- SiH$_{4}$/Si(100)-(2×1)-Br (one Br bonded to each dimer atom), undissociated, 0.85 molecules/nm²: r2SCAN+rVV10 deformation energy of the surface 0.00 eV, distortion energy of the adsorbate, E$_{dist}$,ads 0.00 eV, interaction energy between the distorted adsorbate and distorted surface -0.15 eV, non-local van der Waals contribution to the adsorption energy -0.10 eV, change in zero-point vibrational energy on adsorption 0.02 eV, largest harmonic wavenumber of the adsorbed species 2242 1/cm
- HCl adsorbed on bare bixbyite Y2O3(111), coverage 0.52 per nm², intact: r2SCAN+rVV10 (remark: at best metastable, as a reacted form is lower in r2SCAN+rVV10) deformation energy of the surface 0.02 eV, distortion energy of the adsorbate, E$_{dist}$,ads 0.00 eV, interaction energy between the distorted adsorbate and distorted surface -0.46 eV, non-local van der Waals contribution to the adsorption energy -0.14 eV, change in zero-point vibrational energy on adsorption 0.04 eV, largest harmonic wavenumber of the adsorbed species 2889 1/cm
- Ru(EtCp)2 adsorbed on bare rutile SnO2(110), undissociated, 0.78 molecules/nm²: r2SCAN+rVV10 deformation energy of the surface 0.32 eV, distortion energy of the adsorbate, E$_{dist}$,ads 0.38 eV, interaction energy between the distorted adsorbate and distorted surface -2.43 eV, non-local van der Waals contribution to the adsorption energy -0.81 eV
- ZnEt2 adsorbed on hydroxylated monoclinic HfO2(-111), with 2.3 terminal OH, 2.3 bridging OH and 2.3 H2O per nm², undissociated, 0.76 molecules/nm²: r2SCAN+rVV10 deformation energy of the surface 0.34 eV, distortion energy of the adsorbate, E$_{dist}$,ads 0.33 eV, interaction energy between the distorted adsorbate and distorted surface -1.73 eV, non-local van der Waals contribution to the adsorption energy -0.53 eV